First-principles data

| Crystal | Symmetry | Theory | Result |
|---|---|---|---|
| Sn2Ti | Fddd | r2SCAN | mass per unit volume 7.555 g cm⁻³; mean nearest-neighbour distance 2.863 angstrom; a-axis lattice constant 5.567 angstrom; b 9.379 angstrom; c-axis lattice parameter 9.609 angstrom; avg. NN distance at the Sn site (10 neighbors) 3.062 angstrom |
| Ag2HgSTe3Zr | Cm | r2SCAN | mass per unit volume 6.104 g cm⁻³; mean nearest-neighbour distance 2.617 angstrom; a-axis lattice constant 8.895 angstrom; b 8.976 angstrom; c-axis lattice parameter 7.621 angstrom; lattice parameter β (conventional cell) 124.4 ° |
| PdW3 | Pm-3n | r2SCAN | mass per unit volume 17.54 g cm⁻³; mean nearest-neighbour distance 2.571 angstrom; a-axis lattice constant 4.994 angstrom; avg. NN distance at the W site (14 neighbors) 2.902 angstrom |
| Cs2SbTe4Y | P2/m | r2SCAN | mass per unit volume 5.127 g cm⁻³; mean nearest-neighbour distance 3.291 angstrom; a-axis lattice constant 7.919 angstrom; b 4.542 angstrom; c-axis lattice parameter 9.259 angstrom; lattice parameter β (conventional cell) 106.3 ° |
| AsGa5PSb3 | R3m | r2SCAN | mass per unit volume 5.264 g cm⁻³; mean nearest-neighbour distance 2.506 angstrom; a-axis lattice constant 4.181 angstrom; avg. NN distance at the Ga site (4 neighbors) 2.563 angstrom |
| ordered NiIn0.25Al0.75 | P4/mmm | r2SCAN | mass per unit volume 7.102 g cm⁻³; mean nearest-neighbour distance 2.496 angstrom; a-axis lattice constant 2.925 angstrom; c-axis lattice parameter 11.77 angstrom; avg. NN distance at the In site (8 neighbors) 2.732 angstrom |
| P4ScY4Zr3 | C2/m | r2SCAN | mass per unit volume 5.298 g cm⁻³; mean nearest-neighbour distance 2.870 angstrom; a-axis lattice constant 5.683 angstrom; b 15.51 angstrom; c-axis lattice parameter 5.678 angstrom; lattice parameter β (conventional cell) 90.31 ° |
| InNi4Sb | C2/m | r2SCAN | mass per unit volume 9.574 g cm⁻³; mean nearest-neighbour distance 2.612 angstrom; a-axis lattice constant 4.551 angstrom; b 7.903 angstrom; c-axis lattice parameter 4.546 angstrom; lattice parameter β (conventional cell) 90.42 ° |